Calculated properties

r2SCAN+rVV10 shifted to the HSE06 gap predicts that cubic Rb3ScCl6 [Fm-3m] has an energy at which direct absorption first reaches 10 per micrometre of 6.09 eV, a direct absorption coefficient at 589 nm of 0.00 per μm and an ideal solar cell efficiency for a 0.5 μm thick absorber with direct absorption only of 0.0 %. DFT-r2SCAN predicts that monoclinic Ir3Te2Se4 [C2/m] has an Ir–Se nearest-neighbor distance of 2.45 angstrom and an Ir–Te nearest-neighbor distance of 2.62 angstrom. DFT-r2SCAN predicts that hexagonal Ag3ScF6 [P6322] (remark: elastically unstable) has a mass density of 5.25 g/cm3. r2SCAN+rVV10 predicts that triclinic USe2Br2 [P-1] has a calculated bandgap energy of 0.97 eV. DFT-r2SCAN predicts that SrAg2P4O12 [P4/nbm] has a heat of formation of -2.20 eV/atom. r2SCAN shifted to the HSE06 gap gives monoclinic Cs2HAsO4·2H2O [P21/c] a refractive index at 6° from [001] at a wavelength of 589 nm of 1.58, a RI at 589 nm (along b) of 1.59 and a refractive index (589 nm, nearly ⊥ bc plane) of 1.60. r2SCAN+rVV10 predicts that orthorhombic CsCuAmSe3 [Cmcm] has an electronic density of states N(EF) with SO coupling of 0.42 per eV per atom. r2SCAN+U predicts that MnNb3O8 [Cm] has a stiffness coefficient c44 of 30.4 GPa, a stiffness coefficient c55 of 32.6 GPa, a stiffness coefficient c66 of 38.9 GPa, a stiffness coefficient c15 of 1.7 GPa, a stiffness coefficient c25 of -2.3 GPa and a stiffness coefficient c35 of 8.6 GPa.